Crystal; Symmetry; Functional; Result
Li2CeTeO6; R-3, No. 148; r2SCAN; "ΔE to next CB 0.05 eV; effective mass of holes 2.3 m_e; hole DOS effective mass 8.1 m_e; N_V (300 K) 5.8e+20 cm⁻³; E(VB) − E(VB−1) 0.21 eV"
NbO2F; P2_12_12_1, No. 19; r2SCAN; electron effective mass 1.60 m_e
Mg2Rh3Ge2; R3m, No. 160; r2SCAN; "interband contribution to ε_2 at 0.5 eV 51; interband contribution to ε_2 at 0.75 eV 31; interband contribution to ε_2 at 1 eV 19; interband contribution to ε_2 at 1.25 eV 13; interband contribution to ε_2 at 1.5 eV 22; interband contribution to ε_2 at 2 eV 18"
RhPtZnIn; Pmmm; r2SCAN; "nearest-neighbour bond length d(Pt–Zn) 2.72 Å; nearest-neighbour bond length d(Rh–In) 2.72 Å"
In(SO4)(OH); C2/c, No. 15; r2SCAN; "average QTAIM atomic volume of In 11.4 Å³; average QTAIM atomic volume of H 1.8 Å³; average QTAIM atomic volume of S 3.4 Å³; average QTAIM atomic volume of O 15.8 Å³"
FeNi7; Fm-3m; r2SCAN; "interband contribution to ε_2 at 0.5 eV 58; interband contribution to ε_2 at 0.75 eV 39; interband contribution to ε_2 at 1 eV 26; interband contribution to ε_2 at 1.25 eV 32; interband contribution to ε_2 at 1.5 eV 32; interband contribution to ε_2 at 2 eV 24"
HgSnI2; R3m, No. 160; r2SCAN+rVV10; "conduction-band density-of-states effective mass 0.31 m_e; conduction-band effective DOS at 300 K 4.4e+18 cm⁻³; ΔE to next CB 0.73 eV; effective mass of holes 0.49 m_e; hole DOS effective mass 0.52 m_e; N_V (300 K) 9.3e+18 cm⁻³"
CaMg3GeN4; I41/a; r2SCAN; "C11 198 GPa; C12 91.4 GPa; C13 67.2 GPa; C33 196 GPa; C44 54.0 GPa; C66 93.3 GPa"